Crystal; Functional; Remark; ΔEc (ZnSb relative to BaSrTi2O6) [eV]
ZnSb(100) (Pbca) grown on BaSrTi2O6(110) (I4mm) [perovskite (100)]; r2SCAN+rVV10 with HSE06 band edges; this method missed its lab check; -0.64